Simulation summary

- Ti3V3Sn2 (space group R32): DFT-r2SCAN magnitude of the V quadrupole coupling constant 1.73 MHz, highest ν_NQR(V) 0.359 MHz, main component V_zz of the EFG tensor at Sn 2.02 ×10²¹ V/m², EFG asymmetry (Sn) 0.00
- CaAu6In2 (space group C2/m): DFT-r2SCAN magnitude of the In quadrupole coupling constant 125 MHz, highest ν_NQR(In) 19.6 MHz
- BaSrPd2In4 (space group Amm2): DFT-r2SCAN magnitude of the Sr quadrupole coupling constant 43.5 MHz, highest ν_NQR(Sr) 6.88 MHz
- SrCa2Zn2 (space group Cmmm): DFT-r2SCAN magnitude of the Ca quadrupole coupling constant 1.37 MHz, highest ν_NQR(Ca) 0.293 MHz, main component V_zz of the EFG tensor at Zn -3.06 ×10²¹ V/m², EFG asymmetry (Zn) 0.46, magnitude of the Zn quadrupole coupling constant 9.04 MHz, highest ν_NQR(Zn) 2.61 MHz
- ZnNiCoO(PO4)2 (space group Pnma): r2SCAN+U magnitude of the Ni quadrupole coupling constant 14.6 MHz, highest ν_NQR(Ni) 7.94 MHz, main component V_zz of the EFG tensor at Co 14.8 ×10²¹ V/m², EFG asymmetry (Co) 0.07, magnitude of the Co quadrupole coupling constant 150 MHz, highest ν_NQR(Co) 32.2 MHz
- Mg2PdSn (space group P63/mmc): DFT-r2SCAN magnitude of the Pd quadrupole coupling constant 52.1 MHz, highest ν_NQR(Pd) 15.6 MHz, main component V_zz of the EFG tensor at Sn 23.3 ×10²¹ V/m², EFG asymmetry (Sn) 0.00
- Li2MoBr6 (space group R-3): r2SCAN+U+rVV10 magnitude of the Mo quadrupole coupling constant 7.67 MHz, highest ν_NQR(Mo) 2.30 MHz, main component V_zz of the EFG tensor at Br 23.9 ×10²¹ V/m², EFG asymmetry (Br) 0.33, magnitude of the Br quadrupole coupling constant 179 MHz, highest ν_NQR(Br) 91.0 MHz
- MgNb2Ru3 (space group P4/mmm): DFT-r2SCAN magnitude of the Nb quadrupole coupling constant 25.3 MHz, highest ν_NQR(Nb) 4.21 MHz
- RbNaTl2Br8 (space group I-4): r2SCAN+rVV10 magnitude of the Na quadrupole coupling constant 0.545 MHz, highest ν_NQR(Na) 0.273 MHz
- Ca2Sc4Sb3O2 (space group I4/mmm): DFT-r2SCAN magnitude of the Sc quadrupole coupling constant 19.6 MHz, highest ν_NQR(Sc) 3.79 MHz, main component V_zz of the EFG tensor at O -0.59 ×10²¹ V/m², EFG asymmetry (O) 0.00, magnitude of the O quadrupole coupling constant 0.368 MHz, highest ν_NQR(O) 0.110 MHz
- ordered NaI0.2Cl0.8 (space group I4/m): r2SCAN+rVV10 magnitude of the Cl quadrupole coupling constant 1.29 MHz, highest ν_NQR(Cl) 0.742 MHz
- Ba2Pd (space group I41/amd): DFT-r2SCAN magnitude of the Pd quadrupole coupling constant 7.69 MHz, highest ν_NQR(Pd) 2.31 MHz
- BaZnCoF6 (space group C2/c): r2SCAN+U magnitude of the Zn quadrupole coupling constant 1.04 MHz, highest ν_NQR(Zn) 0.296 MHz, main component V_zz of the EFG tensor at Co 9.27 ×10²¹ V/m², EFG asymmetry (Co) 0.05, magnitude of the Co quadrupole coupling constant 94.1 MHz, highest ν_NQR(Co) 20.2 MHz
- KBeMnSe3 (space group Cmcm): DFT-r2SCAN magnitude of the Be quadrupole coupling constant 0.142 MHz, highest ν_NQR(Be) 0.074 MHz, main component V_zz of the EFG tensor at Mn 1.72 ×10²¹ V/m², EFG asymmetry (Mn) 0.04, magnitude of the Mn quadrupole coupling constant 13.7 MHz, highest ν_NQR(Mn) 4.12 MHz
- K3Ce3HfSe8 (space group R-3m): r2SCAN+rVV10 magnitude of the Hf quadrupole coupling constant 50.6 MHz, highest ν_NQR(Hf) 10.8 MHz
- CoPd8Zn2 (space group C2/m): DFT-r2SCAN magnitude of the Zn quadrupole coupling constant 5.08 MHz, highest ν_NQR(Zn) 1.52 MHz
- K3Li2Ba3Al4O2(BO3)6F (space group P-62c): DFT-r2SCAN magnitude of the Li quadrupole coupling constant 0.046 MHz, highest ν_NQR(Li) 0.023 MHz, main component V_zz of the EFG tensor at Ba -12.1 ×10²¹ V/m², EFG asymmetry (Ba) 0.98, magnitude of the Ba quadrupole coupling constant 69.0 MHz, highest ν_NQR(Ba) 39.7 MHz
- La12Ni6Ga (space group Im-3): DFT-r2SCAN magnitude of the Ni quadrupole coupling constant 26.8 MHz, highest ν_NQR(Ni) 13.9 MHz, main component V_zz of the EFG tensor at Ga 0.00 ×10²¹ V/m²
- NaNiUS3 (space group Cmcm): DFT-r2SCAN magnitude of the Ni quadrupole coupling constant 15.4 MHz, highest ν_NQR(Ni) 8.25 MHz
- BiMgGaS4 (space group Imma): DFT-r2SCAN magnitude of the Mg quadrupole coupling constant 2.68 MHz, highest ν_NQR(Mg) 0.789 MHz, main component V_zz of the EFG tensor at Ga 2.82 ×10²¹ V/m², EFG asymmetry (Ga) 0.76, magnitude of the Ga quadrupole coupling constant 11.6 MHz, highest ν_NQR(Ga) 6.37 MHz
- Cu2FeGeS4 (space group I-42m): DFT-r2SCAN magnitude of the S quadrupole coupling constant 20.5 MHz, highest ν_NQR(S) 10.3 MHz
- TiNi5Zn2 (space group I4/mmm): DFT-r2SCAN magnitude of the Zn quadrupole coupling constant 5.46 MHz, highest ν_NQR(Zn) 1.64 MHz
- SrCo2SbN (space group Cmcm): DFT-r2SCAN magnitude of the Co quadrupole coupling constant 75.8 MHz, highest ν_NQR(Co) 16.1 MHz, main component V_zz of the EFG tensor at Sb -3.65 ×10²¹ V/m², EFG asymmetry (Sb) 0.21, magnitude of the Sb quadrupole coupling constant 47.9 MHz, highest ν_NQR(Sb) 14.3 MHz
- KPbVCl6 (space group P312): r2SCAN+U+rVV10 magnitude of the Cl quadrupole coupling constant 15.2 MHz, highest ν_NQR(Cl) 8.74 MHz
- RbBiIn2Br6 (space group R3): r2SCAN+rVV10 magnitude of the Bi quadrupole coupling constant 1.01 MHz, highest ν_NQR(Bi) 0.168 MHz
- CsKNbSe2S (space group C2/m): r2SCAN+rVV10 magnitude of the K quadrupole coupling constant 0.914 MHz, highest ν_NQR(K) 0.465 MHz, main component V_zz of the EFG tensor at Nb -9.59 ×10²¹ V/m², EFG asymmetry (Nb) 0.87, magnitude of the Nb quadrupole coupling constant 74.2 MHz, highest ν_NQR(Nb) 11.6 MHz
- InGa14Bi (space group Amm2): DFT-r2SCAN magnitude of the Bi quadrupole coupling constant 61.4 MHz, highest ν_NQR(Bi) 10.1 MHz
- CoMn2Br6 (space group C2/m): r2SCAN+U+rVV10 magnitude of the Mn quadrupole coupling constant 22.1 MHz, highest ν_NQR(Mn) 6.64 MHz
- Hf3Zr3FeGa2 (space group P-62m): DFT-r2SCAN magnitude of the Zr quadrupole coupling constant 32.2 MHz, highest ν_NQR(Zr) 9.43 MHz, main component V_zz of the EFG tensor at Fe 7.07 ×10²¹ V/m², EFG asymmetry (Fe) 0.04, main component V_zz of the EFG tensor at Ga 9.24 ×10²¹ V/m², EFG asymmetry (Ga) 0.01
- KZn(CO3)F (space group P-6c2): DFT-r2SCAN magnitude of the O quadrupole coupling constant 7.72 MHz, highest ν_NQR(O) 2.20 MHz, main component V_zz of the EFG tensor at F 8.44 ×10²¹ V/m², EFG asymmetry (F) 0.00
- NaSr3Y(PO4)3F (space group P-3): DFT-r2SCAN magnitude of the Sr quadrupole coupling constant 37.2 MHz, highest ν_NQR(Sr) 6.12 MHz, main component V_zz of the EFG tensor at Y -3.35 ×10²¹ V/m², EFG asymmetry (Y) 0.00, main component V_zz of the EFG tensor at P 0.99 ×10²¹ V/m², EFG asymmetry (P) 0.75
- KH2F3 (space group C2/c): DFT-r2SCAN magnitude of the H quadrupole coupling constant 0.113 MHz, highest ν_NQR(H) 0.086 MHz